Q: What does r2SCAN give for an O atom (bonded to 1 In, 2 Ga and 1 Zn; 2.92 Å from the defect) at an O vacancy holding two H (charge 0; as two H on metals; the missing O was bonded to 1 In, 1 Ga and 1 Zn; nearest metals Ga at 1.9 Å, Zn at 2.3 Å, In at 2.5 Å, Ga at 2.8 Å and Ga at 3.1 Å) in InGaZnO4 in the amorphous state (remark: not checked against measurements; a learned potential made the glass; includes a lasting rearrangement of the glass; with the core hole its sign may differ)?
A: The initial-state O 1s binding-energy shift (relative to its element's mean in the defect-free film) is -0.19 eV and the initial-state O 1s binding-energy shift (relative to the same atom without the defect) is -0.12 eV.